DFT results

DFT-PBEsol run on L12 Fe3Ga (Pm-3m) finished: net magnetic moment μ = 1.71 Bohr magnetons per atom
DFT-r2SCAN run on MnB4 (Pnnm), ε = +2.25% along [100], all other strain components zero finished: net magnetic moment μ = 0.13 Bohr magnetons per atom
DFT-PBEsol run on MnFePtNi5 (Amm2), ε = +3% along [100], all other strain components zero finished: net magnetic moment μ = 1.22 Bohr magnetons per atom
DFT-r2SCAN run on YUBi2 (P4/mmm) finished: net magnetic moment μ = 0.73 Bohr magnetons per atom
GAM run on Cr2TaNbC4 (R3m), R3m chemical order, 30% hetero-pairs finished: net magnetic moment μ = 0.52 Bohr magnetons per atom
DFT-PBEsol run on Mn2Hf2CSi2 (I4/mmm) finished: net magnetic moment μ = 0.25 Bohr magnetons per atom
DFT (LDA) run on W2VS5Te (P3m1), at the lattice parameters of W2ZrS5Te finished: net magnetic moment μ = 0.05 Bohr magnetons per atom
DFT-r2SCAN run on CrPtAl (P63/mmc) (remark: not the ground state) finished: net magnetic moment μ = 1.17 Bohr magnetons per atom